C2H3AgN6O2 (No. 14)
functional: r²SCAN+rVV10
bulk elastic modulus: 30 GPa

ordered Hf0.375Zr0.625N (No. 166)
functional: r²SCAN
bulk elastic modulus: 268 GPa

La3Rh (No. 63)
functional: r²SCAN
bulk elastic modulus: 28 GPa

Cu2F6Pt (No. 15)
functional: r²SCAN+rVV10
bulk elastic modulus: 63 GPa